DFT results

- orthorhombic Cs₂MgBr₃Cl (Immm): r²SCAN shear modulus (Hill average) 7.67 GPa, Young's modulus (Hill average) 20.22 GPa, energy of mixing from Cs2MgCl4 and Cs2MgBr4 in the I4/mmm structure -4.728 meV/atom, Poisson's ratio (Hill average) 0.318, longitudinal speed of sound in a polycrystal 2.752 km/s, transverse speed of sound in a polycrystal 1.423 km/s
- cubic HfRuCoAl (F4̄3m): MACE-MPA-0 (machine-learned potential) shear modulus (Hill average) 95.10 GPa, Young's modulus (Hill average) 244.4 GPa, elastic constant C11 307.3 GPa, elastic constant C12 130.9 GPa, elastic constant C44 100.0 GPa, Poisson's ratio (Hill average) 0.285